First-principles data

formula  space group  method  result
trigonal B₂C₈HgN₈  P3̄m1, No. 164  HSE06+D3(BJ)  electron effective mass 1.36 m₀
orthorhombic AlGa₃NP₂Sb  Pmm2, No. 25  r²SCAN  average bond length from P to its 4 closest atoms 2.360 angstrom